First-principles data

Q: What does r2SCAN molecular dynamics give for the recoil ejection of TiH from the surface of initially bare TiN(100), then modified (added H: 11.2 per nm²) (kick along the outward normal to the group TiH as a whole, which has 4 Ti-N and 1 Ti-H bonds to the surface and whose Ti lies 2.67 Å below the highest atom, 0.71 nm² cell at 0 K, one trajectory after a recoil of 8.857 eV)?
A: The spin magnetic moment within the atom-centered spheres of the TiH at 107.63 fs into the trajectory is 2.05 μ_B, the spin magnetic moment within the atom-centered spheres of the TiH at 139.13 fs into the trajectory is 2.11 μ_B, the spin magnetic moment within the atom-centered spheres of the TiH at 176.63 fs into the trajectory is 2.11 μ_B and the spin magnetic moment within the atom-centered spheres of the TiH at 218.63 fs into the trajectory is 2.10 μ_B.